Computed values

crystal  space group  system  functional  result
Mg₃BN₃  No. 194  chromium-for-boron substitution (Cr_B), site fraction 1/8  HSE  calculated largest E_g near the Fermi energy 1.163 eV; calculated highest occupied to lowest unoccupied eigenvalue gap 1.163 eV; net spin magnetization integrated over the cell 3 Bohr magnetons; maximum local spin moment 2.946 Bohr magnetons
CdGePAs  No. 9  sulfur-for-phosphorus substitution (S_P), site fraction 1/8  MACE-MPA-0+D3(BJ) (machine-learned potential)  substitution energy -0.52 eV